Simulation summary

(110) cubic lanthanum trihydride surface, thickness t = 9.7 Å
functional: DFT-PBE
remark: doubtful: it includes the strain energy of another functional's geometry
surface energy per unit area: 0.74 J m-2

titanium orthosilicate (TiSiO4) [Pmn21, No. 31], (010) face, thickness t = 9.0 Å
functional: optB86b-vdW
remark: doubtful: it includes the strain energy of another functional's geometry
surface energy per unit area: 0.99 J m-2

MgZnO2 [P3m1], (11-20) surface, 4.9 Å film
functional: DFT-PBE
remark: doubtful: it includes the strain energy of another functional's geometry
surface energy per unit area: 1.33 J m-2

(001) alpha-cristobalite silica surface [P41212, No. 92], thickness t = 8.5 Å
functional: DFT (LDA)
surface energy per unit area: 2.29 J m-2
measured: SiO2 (amorphous): mean surface energy 0.26 J/m² (296 K, total surface energy (enthalpy), heat of solution)

(001) rock-salt barium selenide surface [Fm-3m, No. 225], thickness t = 13.1 Å
functional: DFT-PBEsol
surface energy per unit area: 0.33 J m-2

(100) GaAl2N2As surface [P21, No. 4], thickness t = 5.2 Å
functional: PBE+D3(BJ)
remark: doubtful: it includes the strain energy of another functional's geometry
surface energy per unit area: 1.09 J m-2

(001) trirutile magnesium tantalate surface, thickness t = 18.4 Å
functional: DFT-PBEsol
surface energy per unit area: 2.25 J m-2

(110) zinc-blende copper(I) chloride surface, thickness t = 5.6 Å
functional: PET-MAD-S 1.6 (machine-learned potential)
surface energy per unit area: 0.02 J m-2